Simulation summary

| compound | symmetry | method | remark | result |
|---|---|---|---|---|
| wurtzite ZnTe | - | Stillinger-Weber (force field) | - | elastic constant C44 18.49 GPa |
| Eu2SeTe | P4/mmm | PET-OMat-S (machine-learned potential) | - | elastic constant C44 17.52 GPa; Poisson's ratio (Hill average) 0.219; longitudinal speed of sound in a polycrystal 3.304 km/s; transverse speed of sound in a polycrystal 1.982 km/s; elastic Debye temperature 205.3 K |
| SrAg₂As₂ | No. 129 | PET-OMat-S (machine-learned potential) | - | elastic constant C44 18.11 GPa; Poisson's ratio (Hill average) 0.370; longitudinal speed of sound in a polycrystal 3.583 km/s; transverse speed of sound in a polycrystal 1.629 km/s; elastic Debye temperature 193.0 K |
| Rh3Ge2Se2 | R-3m | SevenNet-l3i5 (machine-learned potential) | - | elastic constant C44 27.03 GPa; Poisson's ratio (Hill average) 0.326; longitudinal speed of sound in a polycrystal 3.691 km/s; transverse speed of sound in a polycrystal 1.874 km/s; elastic Debye temperature 243.2 K |
| AgPb₄Se₄S₄ | No. 160 | PET-OMAD-S (machine-learned potential) | - | elastic constant C44 7.63 GPa |
| Ba₂HfMnO₆ | No. 123 | SevenNet-l3i5 (machine-learned potential) | not the ground state | elastic constant C44 90.59 GPa |
| Cd₆SnSe₇ | No. 139 | PET-OMat-S (machine-learned potential) | - | elastic constant C44 24.34 GPa |
| CsCl-type ScAg | - | rev-vdW-DF2 | - | elastic constant C44 45.59 GPa; Poisson's ratio (Hill average) 0.343; longitudinal speed of sound in a polycrystal 4.438 km/s; transverse speed of sound in a polycrystal 2.172 km/s; elastic Debye temperature 268.1 K |
| ThRu₃Si₂ | No. 191 | PET-OMat-S (machine-learned potential) | - | elastic constant C44 102.2 GPa; Poisson's ratio (Hill average) 0.275; longitudinal speed of sound in a polycrystal 5.787 km/s; transverse speed of sound in a polycrystal 3.222 km/s; elastic Debye temperature 419.0 K |
| Cu8S5Se3 | P3m1 | PET-OMat-S (machine-learned potential) | - | elastic constant C44 11.81 GPa |
| ScCdSi | No. 187 | PET-OMat-S (machine-learned potential) | - | elastic constant C44 49.15 GPa; highest zone-centre vibration of the computed cell 266.5 cm⁻¹; Poisson's ratio (Hill average) 0.350; longitudinal speed of sound in a polycrystal 4.424 km/s; transverse speed of sound in a polycrystal 2.124 km/s; elastic Debye temperature 264.8 K |
| Hf₂Zr₂CN₃ | No. 166 | PET-OMat-S (machine-learned potential) | - | elastic constant C44 160.3 GPa; Poisson's ratio (Hill average) 0.241; longitudinal speed of sound in a polycrystal 6.474 km/s; transverse speed of sound in a polycrystal 3.780 km/s; elastic Debye temperature 542.9 K |